First-principles data

- AlN, C_N-O_N, charge -1, spin 1/2, about Cs symmetry, nucleus: Al with 4 N at 1.89 to 1.93 Å, 2.94 Å from the atom with the most spin: r²SCAN on HSE06 geometries (remark: this charge is never the stable one) ²⁷Al quadrupolar coupling constant -2.62 MHz, net spin within the atom's Voronoi cell 0.054 electrons
- α-Al2O3 (R-3c, #167), Co_Al defect, charge +1, spin 1/2, about C3 symmetry, nucleus: Al with 6 O at 1.83 to 2.01 Å, 2.64 Å from the atom with the most spin: DFT-HSE06 ²⁷Al quadrupolar coupling constant 4.58 MHz, asymmetry parameter of the electric-field-gradient (EFG) tensor 0.00, net spin within the atom's Voronoi cell 0.002 electrons, s contribution to the site's PAW-sphere spin magnetisation 0.001 electrons, p-projected spin magnetization within the atom's PAW sphere 0.001 electrons